Simulation summary

- Te4 Zr1 [P4/mcc]: HSE06 theoretical band gap E_g 0.0 eV